Relaxed structures from a DFT study of perovskite CaTiO3 with 1 Zn for Ti and 1 O vacancy in 8 formula units; lowest arrangement found, stress-free

They can include metastable forms, forms that only their symmetry keeps from distorting, and reference structures, such as a clean host or a free molecule. Many lattices were held, and may come from another functional. Learned potentials proposed many of the starting structures, and made any amorphous part.

A crystal, started in the perovskite structure (8 Ca, 23 O, 7 Ti and 1 Zn atoms), relaxed in PBEsol with the lattice free:
39
Lattice="7.6028 0.0105 -0.0084 0.0106 7.6393 0.0819 -0.0081 0.0813 7.6343" pbc="T T T"
O 6.099 1.606 0.044
O 2.329 6.097 0.1
O 5.486 6.124 0.08
Ca 3.871 0.186 0.228
Ca 3.931 4.196 0.227
O 3.894 2.273 1.584
O 1.677 3.916 1.591
O 6.052 3.921 1.649
O 0.074 6.225 1.744
Ti 5.787 1.95 1.926
Ti 2.004 2.003 1.938
Ti 5.813 5.808 1.94
Ti 1.967 5.782 1.966
O 2.293 0.153 2.226
O 3.907 5.517 2.19
O 5.467 0.103 2.266
O 0.091 1.805 2.291
Ca 0.104 3.788 3.671
Ca 0.034 7.491 3.713
O 1.68 5.47 3.806
O 5.519 2.322 3.863
O 2.271 2.473 3.891
Ca 3.969 4.079 3.925
O 6.114 5.513 3.871
Ca 3.899 0.118 3.97
O 1.57 0.155 5.312
O 6.073 0.098 5.42
O 3.923 5.866 5.428
O 0.113 2.479 5.573
Ti 1.897 1.832 5.665
Ti 5.731 2.046 5.741
Ti 5.825 5.818 5.779
Zn 1.963 5.874 5.767
O 3.836 1.675 5.944
O 5.468 3.874 6.159
O 0.041 5.496 6.201
Ca 0.098 7.563 7.48
O 1.708 1.835 7.606
Ca 7.584 3.699 7.593

A crystal, started in the perovskite structure (8 Ca, 23 O, 7 Ti and 1 Zn atoms), relaxed in r2SCAN+rVV10 with the lattice free:
39
Lattice="7.6175 0.0099 -0.008 0.01 7.6387 0.0693 -0.0078 0.0687 7.6444" pbc="T T T"
O 6.105 1.61 0.045
O 2.322 6.082 0.088
O 5.504 6.118 0.07
Ca 3.878 0.178 0.212
Ca 3.93 4.171 0.207
O 3.899 2.26 1.596
O 1.687 3.908 1.59
O 6.058 3.913 1.651
O 0.072 6.201 1.736
Ti 5.801 1.945 1.92
Ti 2.003 1.999 1.934
Ti 5.819 5.806 1.933
Ti 1.973 5.781 1.959
O 2.288 0.143 2.226
O 3.913 5.516 2.179
O 5.483 0.097 2.265
O 0.091 1.795 2.291
Ca 0.099 3.791 3.677
Ca 0.037 7.484 3.716
O 1.693 5.467 3.801
O 5.534 2.313 3.868
O 2.268 2.463 3.894
Ca 3.972 4.065 3.917
O 6.115 5.512 3.867
Ca 3.902 0.105 3.967
O 1.594 0.149 5.323
O 6.078 0.097 5.433
O 3.929 5.86 5.438
O 0.116 2.466 5.581
Ti 1.905 1.828 5.67
Ti 5.751 2.034 5.739
Ti 5.832 5.802 5.779
Zn 1.969 5.861 5.763
O 3.843 1.7 5.958
O 5.492 3.87 6.158
O 0.043 5.497 6.18
Ca 0.103 7.557 7.487
O 1.711 1.822 7.618
Ca 7.6 3.711 7.602

A crystal, started in the perovskite structure (8 Ca, 23 O, 7 Ti and 1 Zn atoms), relaxed in LDA with the lattice free:
39
Lattice="7.5239 0.0137 -0.0097 0.0139 7.5567 0.0922 -0.0095 0.0916 7.5595" pbc="T T T"
O 6.048 1.582 0.035
O 2.316 6.029 0.106
O 5.431 6.072 0.083
Ca 3.832 0.196 0.233
Ca 3.888 4.16 0.232
O 3.851 2.245 1.54
O 1.649 3.868 1.577
O 6 3.875 1.627
O 0.079 6.161 1.739
Ti 5.724 1.946 1.92
Ti 1.982 1.998 1.924
Ti 5.752 5.759 1.936
Ti 1.959 5.743 1.962
O 2.279 0.137 2.212
O 5.397 0.1 2.247
O 3.871 5.436 2.175
O 0.089 1.771 2.282
Ca 0.102 3.751 3.618
Ca 0.038 7.404 3.689
O 5.439 2.309 3.817
O 2.261 2.443 3.845
O 1.671 5.39 3.786
O 6.058 5.452 3.839
Ca 3.86 0.164 3.945
Ca 3.921 4.056 3.92
O 1.548 0.157 5.257
O 6.016 0.117 5.352
O 3.881 5.838 5.378
O 0.105 2.476 5.505
Ti 1.876 1.822 5.616
Ti 5.686 2.028 5.698
Zn 1.946 5.819 5.719
Ti 5.764 5.763 5.737
O 3.792 1.674 5.895
O 5.403 3.853 6.107
O 0.051 5.449 6.155
Ca 0.103 7.484 7.413
O 1.668 1.812 7.531
Ca 7.509 3.668 7.517
